{"formula": "CdTe (space group F-43m) doped with 9.0×10²⁰ cm⁻³ Cl occupying 6.25% of the Te sublattice", "case": "periodic impurity array (q = 0), undoped r2SCAN+rVV10 latt. params., w/o SOC", "xc": "LAK on r2SCAN geometries", "remark": "the same calculation in HSE06 missed its lab check", "computed change in the band gap on doping (between the host-like band edges) [eV]": -0.165}
{"formula": "GaAs (F-43m) with P on 6.25% of the As sites (1.4×10²¹ cm⁻³)", "case": "periodic array of neutral dopants, at the undoped r2SCAN lattice, no spin-orbit coupling", "xc": "r2SCAN", "remark": "the same calculation in HSE06 missed its lab check", "computed change in the band gap on doping (between the host-like band edges) [eV]": 0.022}
{"formula": "InAs (space group F-43m) doped with 5.6×10²⁰ cm⁻³ Sn occupying 3.12% of the As sublattice", "case": "periodic impurity array (q = 0), undoped r2SCAN+rVV10 latt. params., w/o SOC", "xc": "TASK on r2SCAN geometries", "remark": "the same calculation in HSE06 missed its lab check", "computed change in the band gap on doping (between the host-like band edges) [eV]": -0.124}
{"formula": "rhombohedral InGaZnO4 (R3m) with P substituting for 11.1% of the Ga (1.4×10²¹ dopants per cm³)", "case": "host crystal with unmixed Ga and Zn layers at its undoped r2SCAN lattice constants, regularly spaced neutral dopants on sites with mirror symmetry only, without spin-orbit effects", "xc": "HSE06 on r2SCAN geometries", "remark": "this method missed its lab check; another form is close in energy, and other methods may prefer it", "computed change in the band gap on doping (between the host-like band edges) [eV]": -0.304}
{"formula": "InSb (space group F-43m) doped with 4.5×10²⁰ cm⁻³ Tl occupying 3.12% of the In sublattice", "case": "periodic impurity array (q = 0), undoped r2SCAN+rVV10 latt. params., w/o SOC", "xc": "r2SCAN", "remark": "the same calculation in HSE06 missed its lab check", "computed change in the band gap on doping (between the host-like band edges) [eV]": -0.056}
{"formula": "Fd-3m diamond doped to a level of 2.8×10²¹/cm³ by replacing 1.56% of its C with Ge", "case": "regularly spaced neutral dopants, constrained to the pristine r2SCAN cell, no SO coupling", "xc": "HSE06 on r2SCAN geometries", "remark": "this method missed its lab check; other states lie between the host-like edges", "computed change in the band gap on doping (between the host-like band edges) [eV]": -0.236}
{"formula": "α-Ga2O3 (R-3c) with Ta on 6.25% of the Ga sites (2.6×10²¹ cm⁻³)", "case": "periodic array of neutral dopants, at the undoped r2SCAN lattice, no spin-orbit coupling", "xc": "HSE06 on r2SCAN geometries", "remark": "this method missed its lab check; dopant states pin the Fermi level, so the carrier count is an estimate", "computed change in the band gap on doping (between the host-like band edges) [eV]": 0.236}
{"formula": "rhombohedral (R3m) InGaZnO4 in which 4% of the Zn is replaced by Zr ([Zr] = 4.9×10²⁰ cm⁻³)", "case": "gallium and zinc occupying different crystal layers, neutral dopant superlattice, r2SCAN cell parameters of the undoped host, SOC excluded", "xc": "TASK on r2SCAN geometries", "remark": "the same calculation in HSE06 missed its lab check", "computed change in the band gap on doping (between the host-like band edges) [eV]": -0.023}
{"formula": "wurtzite CdS (P63mc) with Br on 6.25% of the S sites (1.2×10²¹ cm⁻³)", "case": "periodic array of neutral dopants, at the undoped r2SCAN+rVV10 lattice, no spin-orbit coupling", "xc": "TASK on r2SCAN geometries", "remark": "the same calculation in HSE06 missed its lab check", "computed change in the band gap on doping (between the host-like band edges) [eV]": -0.140}
{"formula": "GaSb (space group F-43m) doped with 5.5×10²⁰ cm⁻³ Y occupying 3.12% of the Ga sublattice", "case": "neutral dopant superlattice, lattice fixed at the undoped r2SCAN+rVV10 value, 3m site, without SOC", "xc": "r2SCAN", "remark": "the same calculation in HSE06 missed its lab check; another form is close in energy, and other methods may prefer it", "computed change in the band gap on doping (between the host-like band edges) [eV]": -0.008}
{"formula": "heavily doped Ge (Fd-3m) with Zn substituting for 0.781% of the host atoms (3.4×10²⁰ cm⁻³)", "case": "non-SOC calculation, ordered array of neutral impurities, host at its undoped r2SCAN lattice constants, conduction band edge defined at L", "xc": "LAK on r2SCAN geometries", "remark": "the same calculation in HSE06 missed its lab check", "computed change in the band gap on doping (between the host-like band edges) [eV]": -0.104}
{"formula": "InGaZnO4 (R3m) with Lu on 6.25% of the In sites (7.7×10²⁰ cm⁻³)", "case": "crystal with Ga and Zn in separate layers, periodic array of neutral dopants, at the undoped r2SCAN lattice, no spin-orbit coupling", "xc": "r2SCAN", "remark": "the same calculation in HSE06 missed its lab check", "computed change in the band gap on doping (between the host-like band edges) [eV]": 0.072}
{"formula": "BAs (space group F-43m) doped with 5.7×10²⁰ cm⁻³ C occupying 1.56% of the As sublattice", "case": "regularly spaced neutral dopants, constrained to the pristine r2SCAN cell, no SO coupling", "xc": "LAK on r2SCAN geometries", "remark": "the same calculation in HSE06 missed its lab check", "computed change in the band gap on doping (between the host-like band edges) [eV]": -0.011}
{"formula": "tantalum-doped cubic-phase SrTiO3 (Pm-3m) (Ta on 3.7% of Ti sites, 6.2×10²⁰ Ta atoms per cm³)", "case": "regularly spaced neutral dopants, constrained to the pristine r2SCAN cell, no SO coupling", "xc": "TASK on r2SCAN geometries", "remark": "the same calculation in HSE06 missed its lab check; forms that distort the whole host were lower", "computed change in the band gap on doping (between the host-like band edges) [eV]": 0.086}
{"formula": "hexagonal AlN (P63mc) with O substituting for 2.78% of the N atoms (1.3×10²¹ cm⁻³)", "case": "regularly spaced neutral dopants, constrained to the pristine r2SCAN cell, no SO coupling", "xc": "TASK on r2SCAN geometries", "remark": "the same calculation in HSE06 missed its lab check", "computed change in the band gap on doping (between the host-like band edges) [eV]": -0.263}
{"formula": "2H-MoTe2 (P63/mmc) with Sb on 1% of the Te sites (2.6×10²⁰ cm⁻³)", "case": "bulk layered crystal, periodic array of neutral dopants, at the undoped r2SCAN+rVV10 lattice, no spin-orbit coupling", "xc": "r2SCAN on r2SCAN+rVV10 geometries", "remark": "the same calculation in HSE06 missed its lab check", "computed change in the band gap on doping (between the host-like band edges) [eV]": -0.024}
{"formula": "γ-InSe (R3m) with Si on 3.12% of the In sites (5.3×10²⁰ cm⁻³)", "case": "bulk layered crystal, periodic array of neutral dopants, site beside 3 Se and 1 In (in its layer's upper half, along z), at the undoped r2SCAN+rVV10 lattice, site symmetry 3m, no spin-orbit coupling", "xc": "r2SCAN on r2SCAN+rVV10 geometries", "remark": "the same calculation in HSE06 missed its lab check; another form is close in energy, and other methods may prefer it", "computed change in the band gap on doping (between the host-like band edges) [eV]": -0.046}
{"formula": "AlP (F-43m) with Te on 6.25% of the P sites (1.5×10²¹ cm⁻³)", "case": "periodic array of neutral dopants, at the undoped r2SCAN lattice, no spin-orbit coupling", "xc": "TASK on r2SCAN geometries", "remark": "the same calculation in HSE06 missed its lab check", "computed change in the band gap on doping (between the host-like band edges) [eV]": -0.092}
{"formula": "Be-doped Ge (Fd-3m, 3.12 at.% substitutional Be, 1.4×10²¹ cm⁻³)", "case": "non-SOC calculation, ordered array of neutral impurities, host at its undoped r2SCAN lattice constants, conduction band edge defined at L", "xc": "HSE06 on r2SCAN geometries", "remark": "this method missed its lab check; the band edge that is followed isn't the host's outermost in this method", "computed change in the band gap on doping (between the host-like band edges) [eV]": -0.100}
{"formula": "P-4m2 phase of InAlP2 in which tin substitutes for 12.5% of the indium atoms (1.4×10²¹ dopants per cm³)", "case": "non-SOC calculation, ordered alloy host at its undoped r2SCAN lattice constants, periodic neutral impurity array", "xc": "LAK on r2SCAN geometries", "remark": "the same calculation in HSE06 missed its lab check; its carriers are neither clearly free nor bound", "computed change in the band gap on doping (between the host-like band edges) [eV]": -0.051}
{"formula": "heavily zirconium-doped GaAs (F-43m, 1.4×10²¹ dopant atoms/cm³ on 6.25% of the gallium sites)", "case": "regularly spaced neutral dopants, constrained to the pristine r2SCAN cell, no SO coupling", "xc": "LAK on r2SCAN geometries", "remark": "not checked against measurements", "computed change in the band gap on doping (between the host-like band edges) [eV]": 0.320}
{"formula": "heavily zinc-doped GaP (F-43m, 1.5×10²¹ dopant atoms/cm³ on 6.25% of the gallium sites)", "case": "regularly spaced neutral dopants, constrained to the pristine r2SCAN cell, no SO coupling", "xc": "TASK on r2SCAN geometries", "remark": "the same calculation in HSE06 missed its lab check", "computed change in the band gap on doping (between the host-like band edges) [eV]": -0.034}
{"formula": "InAs (F-43m) with Al on 1.56% of the In sites (2.8×10²⁰ cm⁻³)", "case": "periodic array of neutral dopants, at the undoped r2SCAN+rVV10 lattice, no spin-orbit coupling", "xc": "TASK on r2SCAN geometries", "remark": "the same calculation in HSE06 missed its lab check", "computed change in the band gap on doping (between the host-like band edges) [eV]": 0.021}
{"formula": "SiGe (space group F-43m) doped with 7.3×10²⁰ cm⁻³ O occupying 3.12% of the Ge sublattice", "case": "ordered alloy, periodic array of neutral dopants, at the undoped r2SCAN lattice, site symmetry mm2, no spin-orbit coupling", "xc": "TASK on r2SCAN geometries", "remark": "not checked against measurements; other states lie between the host-like edges", "computed change in the band gap on doping (between the host-like band edges) [eV]": 0.088}